Simulation summary

a collision-limit estimate on PBE0-D3(BJ) with Lindemann falloff predicts that the gas-phase reaction RuH2(PF3)4 → RuH2(PF3)3 + PF3 (remark: not checked against measurements) has a common logarithm of an upper bound to k in s⁻¹ at 300 °C, N2 bath gas at 100 Pa of 2.1.